Calculated properties

[r²SCAN] MgIn2Sn (P4mm, No. 99): interband ε2 (3 eV) = 5.3, interband ε2 (5 eV) = 1.4
[r²SCAN] Ca3Pd5Zn2 (P4/mbm): interband ε2 (3 eV) = 5.4, interband ε2 (5 eV) = 4.9
[r²SCAN] PdZn2In (Cmcm): interband ε2 (3 eV) = 13, interband ε2 (5 eV) = 4.5
[r²SCAN] Ag2CuIn (I-4m2, No. 119): interband ε2 (0.5 eV) = 30, interband ε2 (0.75 eV) = 12, interband ε2 (1 eV) = 7.5, interband ε2 (1.25 eV) = 4.8, interband ε2 (1.5 eV) = 3.9, interband ε2 (2 eV) = 7.8
[r²SCAN] Y3Ni6Al2 (Im-3m, No. 229): interband ε2 (0.5 eV) = 94, interband ε2 (0.75 eV) = 60, interband ε2 (1 eV) = 33, interband ε2 (1.25 eV) = 24, interband ε2 (1.5 eV) = 26, interband ε2 (2 eV) = 25
[r²SCAN] Zr6CoSe2 (P-62m): interband ε2 (0.5 eV) = 72, interband ε2 (0.75 eV) = 52, interband ε2 (1 eV) = 37, interband ε2 (1.25 eV) = 41, interband ε2 (1.5 eV) = 33, interband ε2 (2 eV) = 24
[r²SCAN] Sc5PdGa2 (I4/mcm, No. 140): interband ε2 (3 eV) = 8.0, interband ε2 (5 eV) = 6.3
[r²SCAN] AuBiAs (P3m1, No. 156): interband ε2 (3 eV) = 5.9, interband ε2 (5 eV) = 3.0
[r²SCAN] La2ZrPt3Si4 (P-4m2, No. 115): interband ε2 (0.5 eV) = 32, interband ε2 (0.75 eV) = 26, interband ε2 (1 eV) = 28, interband ε2 (1.25 eV) = 23, interband ε2 (1.5 eV) = 22, interband ε2 (2 eV) = 18
[r²SCAN] Y4FeGa12 (Im-3m, No. 229): interband ε2 (0.5 eV) = 99, interband ε2 (0.75 eV) = 56, interband ε2 (1 eV) = 52, interband ε2 (1.25 eV) = 42, interband ε2 (1.5 eV) = 36, interband ε2 (2 eV) = 27
[r²SCAN] SrYPd2Al4 (Amm2, No. 38): interband ε2 (0.5 eV) = 77, interband ε2 (0.75 eV) = 38, interband ε2 (1 eV) = 23, interband ε2 (1.25 eV) = 22, interband ε2 (1.5 eV) = 17, interband ε2 (2 eV) = 15
[r²SCAN] CaPd2Zn4 (P42/mnm, No. 136): interband ε2 (3 eV) = 10, interband ε2 (5 eV) = 5.0